Task: estimate the HSE06+D3 result for monoclinic C2H4N2Te2 (P21/c).
Answer: mean electron effective mass 1.04 m_e

Q: What does PBEsol give for sanmartinite (zinc tungstate) (biaxially strained by -2% in the (010) plane)?
A: The mean electron effective mass is 1.16 m_e.

Task: estimate the r2SCAN result for tetragonal TiWO4 (I41md) (biaxially strained by +1.6% in the (001) plane).
Answer: strain normal to the (001) plane -1.667 %

Task: estimate the HSE06 result for tetragonal CoHf2 (I4/mcm).
Answer: bulk modulus 140 GPa